{"compound": "orthorhombic PbCsBr₃", "system": "+2.4% [100] uniaxial strain, lateral dimensions fixed", "method": "HSE06", "theoretical energy gap [eV]": 3.7}
{"compound": "LaRh2Zn3", "space_group": "P6/mmm", "method": "SevenNet-l3i5 (machine-learned potential)", "remark": "without LO-TO splitting", "maximum zone-center phonon frequency (no LO-TO splitting) [cm⁻¹]": 226}